the reaction CHCO* → CH* + CO* on Ir(211); harmonic transition-state theory on RPBE//rev-vdW-DF2; log10 k_f(200 °C) in s⁻¹ 13.0; log10 k_f(300 °C) in s⁻¹ 13.1; log10 k_f(400 °C) in s⁻¹ 13.1; log10 of the backward rate constant in site⁻¹ s⁻¹ at 300 °C and unit coverages -2.2
cyclo[C(CHCH2)CHCHCHCH](a) → cyclo[C(CHCH)CHCHCHCH](a) + H(a) step on a RuAl(100) slab with Al termination; harmonic transition-state theory on r²SCAN+rVV10//rev-vdW-DF2 (remark: the same calculation in rev-vdW-DF2 missed its lab check on barriers); log10 k_f(200 °C) in s⁻¹ 1.6; log10 k_f(300 °C) in s⁻¹ 3.7; log10 k_f(400 °C) in s⁻¹ 5.1; log10 of the backward rate constant in site⁻¹ s⁻¹ at 300 °C and unit coverages 8.9
the reaction NH3* + Cl* → NH2* + HCl* on Mo(110); harmonic transition-state theory on rev-vdW-DF2 (remark: this method missed its lab check on barriers; probably too high; only an estimate, as no saddle converged); log10 of the forward rate constant in s⁻¹ at 200 °C, per site at unit coverages -4.1; log10 of the forward rate constant in s⁻¹ at 300 °C, per site at unit coverages -1.0; log10 of the forward rate constant in s⁻¹ at 400 °C, per site at unit coverages 1.2; log10 of the backward rate constant in site⁻¹ s⁻¹ at 300 °C and unit coverages 11.7
the reaction Ru(CH2CHCHCH2)(CO)* → Ru(CO)* + CH2CHCHCH2* on Ru(0001); harmonic transition-state theory on r²SCAN+rVV10//rev-vdW-DF2 (remark: the same calculation in rev-vdW-DF2 missed its lab check on barriers); log10 k_f(200 °C) in s⁻¹ 6.9; log10 k_f(300 °C) in s⁻¹ 7.9; log10 k_f(400 °C) in s⁻¹ 8.7; log10 of the backward rate constant in site⁻¹ s⁻¹ at 300 °C and unit coverages 9.0
reaction HiPr-amd* → iPr-amd* + H* on Co(0001), HiPr-amd: N,N'-diisopropylacetamidine, iPr-amd: N,N'-diisopropylacetamidinate; harmonic transition-state theory on rev-vdW-DF2 (remark: this method missed its lab check on barriers); log10 k_f(200 °C) in s⁻¹ 7.4; log10 k_f(300 °C) in s⁻¹ 8.5; log10 k_f(400 °C) in s⁻¹ 9.3; log10 of the backward rate constant in site⁻¹ s⁻¹ at 300 °C and unit coverages 3.5; log10 of the reactive sticking probability at 300 °C -0.1
cyclo[CCCCHCH]* -> CCHCHCC* on Al/Ir-terminated IrAl(110); harmonic transition-state theory on RPBE//rev-vdW-DF2; log10 k_f(200 °C) in s⁻¹ 5.2; log10 k_f(300 °C) in s⁻¹ 6.6; log10 k_f(400 °C) in s⁻¹ 7.7; log10 of the reverse rate coefficient in s⁻¹ at 300 °C -2.7
Si3H8* → SiH3SiHSiH3* + H* on the Si-terminated NiSi2(111) surface; harmonic transition-state theory on optB88-vdW//rev-vdW-DF2 (remark: the same calculation in rev-vdW-DF2 missed its lab check on barriers); log10 k_f(200 °C) in s⁻¹ 7.4; log10 k_f(300 °C) in s⁻¹ 8.3; log10 k_f(400 °C) in s⁻¹ 8.9; log10 of the backward rate constant in site⁻¹ s⁻¹ at 300 °C and unit coverages 2.0; log10 of the reactive sticking probability at 300 °C -3.0
the reaction H2O* → OH* + H* on Cu(111); harmonic transition-state theory on r²SCAN+rVV10//rev-vdW-DF2 (remark: the same calculation in rev-vdW-DF2 missed its lab check on barriers); log10 k_f(200 °C) in s⁻¹ 1.9; log10 k_f(300 °C) in s⁻¹ 3.7; log10 k_f(400 °C) in s⁻¹ 5.0; log10 of the backward rate constant in site⁻¹ s⁻¹ at 300 °C and unit coverages 2.2; log10 of the reactive sticking probability at 300 °C -7.1
the reaction AlH3* + ScI3* → AlH3I* + ScI2* on Al/Sc-terminated Al3Sc(111); harmonic transition-state theory on optB88-vdW//rev-vdW-DF2 (remark: the same calculation in rev-vdW-DF2 missed its lab check on barriers; the barrier may be too low, as DFT didn't follow the whole path); log10 of the forward rate constant in s⁻¹ at 200 °C, per site at unit coverages -3.0; log10 of the forward rate constant in s⁻¹ at 300 °C, per site at unit coverages -0.4; log10 of the forward rate constant in s⁻¹ at 400 °C, per site at unit coverages 1.5
reaction TaCpN(CO)* → TaCpN* + CO* on N-terminated ε-TaN(10-11); harmonic transition-state theory on optB88-vdW//rev-vdW-DF2 (remark: the same calculation in rev-vdW-DF2 missed its lab check on barriers); log10 k_f(200 °C) in s⁻¹ 7.2; log10 k_f(300 °C) in s⁻¹ 8.2; log10 k_f(400 °C) in s⁻¹ 8.9; log10 of the backward rate constant in site⁻¹ s⁻¹ at 300 °C and unit coverages 8.4
the reaction RhCl(PF3)2* + BH2* → Rh(PF3)2* + BH2Cl* on Rh(111); harmonic transition-state theory on r²SCAN+rVV10//rev-vdW-DF2 (remark: the same calculation in rev-vdW-DF2 missed its lab check on barriers; the slab's lower magnetic state isn't used; further bonds break past the saddle); log10 of the forward rate constant in s⁻¹ at 200 °C, per site at unit coverages 6.2; log10 of the forward rate constant in s⁻¹ at 300 °C, per site at unit coverages 7.3; log10 of the forward rate constant in s⁻¹ at 400 °C, per site at unit coverages 8.1; log10 of the backward rate constant in site⁻¹ s⁻¹ at 300 °C and unit coverages 10.9
reaction Mo((CH3)3CN)2(N(CH3)2)2* → Mo((CH3)3CN)2(N(CH3)2)* + N(CH3)2* on Si-terminated tetragonal MoSi2(112) precovered with 15.7 Si per nm², periodic surface cell of 1.65 square nanometres; harmonic transition-state theory on r²SCAN+rVV10//rev-vdW-DF2 (remark: the same calculation in rev-vdW-DF2 missed its lab check on clean surfaces' barriers; the surface itself rearranges; the layer rearranges into a lower form than its reference; the search may have missed a lower arrangement of the layer; the layer is metastable; may be too fast, as any rise to the separated fragments isn't counted); log10 k_f(200 °C) in s⁻¹ 7.4; log10 k_f(300 °C) in s⁻¹ 8.3; log10 k_f(400 °C) in s⁻¹ 8.9; log10 of the reactive sticking probability at 300 °C 0.0